First-principles data

a regular Si-Si bond near the interface of SiO2 on Si(001) (model 3) (1.6 Å into the Si from interface 1, total charge 0, reaction: Si-Si + HCl → Si-Cl + H-Si) was studied in r2SCAN meta-GGA (remark: one path at one site in one model; not checked against measurements), where its formation energy of the initial state from the neutral site and gas-phase HCl equals 0.51 eV and its ΔEFS vs. neutral site + HCl(g) equals 0.99 eV.
SiC [P63mc] (6H polytype, in tension along [2-1-10], other stresses relaxed) was studied in r2SCAN meta-GGA (remark: this method missed its lab check), where its theoretical tensile strength, taken at the first true-stress peak equals 59.0 GPa and its ideal strength to Young's modulus ratio equals 0.118.
Within HSE06 on r2SCAN geometries, an O atom (neighbours Ga at 1.82 Å (which has 3 O), In at 2.15 Å (5 O), In at 2.20 Å (6 O); 3.65 Å from the defect) at an O vacancy holding one H (charge 0; as H on metal; the missing O was bonded to 1 In, 1 Ga and 2 Zn; nearest metals Zn at 1.9 Å, Ga at 1.9 Å, Zn at 2.4 Å, In at 2.4 Å and Ga at 2.6 Å) in amorphous In-Ga-Zn oxide (In:Ga:Zn = 3:2:1) (remark: not checked against measurements; a learned potential made the glass; this form is never the stable one in HSE06) is found to have an isotropic component of the ¹⁷O hyperfine tensor of -26.0 MHz, an oxygen-17 principal hyperfine parameter A of smallest magnitude of -13.5 MHz, a principal value of A(¹⁷O) with the second-largest magnitude of -13.8 MHz and a principal ¹⁷O hyperfine coupling constant of largest magnitude of -50.8 MHz.
The etch step (*N)SnF3 + HCl(g) → *NH + SnClF3(g) (HCl breaking the last Sn-N back bond; once the site has reacted with 2 HF; Sn in place of the reacting Si atom; the site also has a dative bond to *NH; the site also has a dative bond to *NH2) on (0001)-oriented β-Si3N4 covered by NH2 and NH species at respective areal densities of 6.0 and 6.0 per nm² (periodic slab with a lateral area of 1.50 nm²) was studied in transition-state theory on HSE06-D3(BJ)//r2SCAN+rVV10 with a ωB97M-V cluster correction (remark: r2SCAN+rVV10 missed its lab check on barriers; a higher saddle may lie on the way; the products lie above the transition state; the saddle covers only a later part of the step), where its log base 10 of the number of barrier crossings per second per open site from the gas at 250 °C and 1 Torr equals -2.6 and its log base 10 of the number of barrier crossings per second per open site from the gas at 600 °C and 1 Torr equals -0.7.
SnO2 [No. 136] (rutile structure, shear on the (110) plane in the [001] direction, remaining stresses relaxed to zero) was studied in r2SCAN meta-GGA, where its ε⊥ (normal to the slip plane) at shear strain γ = 21% equals 2.0 %, its ε⊥ (normal to the slip plane) at shear strain γ = 24.5% equals 2.8 %, its ε⊥ (normal to the slip plane) at shear strain γ = 28% equals 3.8 % and its ε⊥ (normal to the slip plane) at shear strain γ = 31.5% equals 5.0 %.
Within HISS, Si on C's site next to a vacancy of C in C [Fd-3m] (net spin 1 μB at charge +1 and 2 μB at charge 0) (remark: such values missed their lab check) is found to have a structural relaxation energy of the q = +1 state from the atomic positions of the q = 0 state of 0.11 eV, a Huang-Rhys parameter for charge state +1, from the relaxed geometry of charge state 0 of 1.7, a 1D effective phonon energy ħΩ, charge +1, +1/0 CCD of 64 meV, a structural relaxation energy of the q = 0 state from the atomic positions of the q = +1 state of 0.15 eV, a Huang-Rhys parameter for charge state 0, from the relaxed geometry of charge state +1 of 2.0 and a 1D effective phonon energy ħΩ, charge 0, +1/0 CCD of 75 meV.
Ni on Ga's site at the As core of the Lomer edge dislocation in GaAs [F-43m] (Burgers vector 1/2⟨110⟩, line along ⟨110⟩, glide plane (001), core structure: 5/7 ring, one defect per 16.0 Å of line) was studied in r2SCAN meta-GGA (remark: not checked against measurements; the crystal between the cell's cores is strongly sheared), where its charge transition level ε(0/-1) in the bulk, relative to the VBM equals 0.29 eV.
Within r2SCAN meta-GGA, a pair made of an O vacancy and Al-site La in sapphire (Al2O3) (q = +2) is found to have a Bader charge of one O atom 5.1 Å from the defect center of -1.67 e.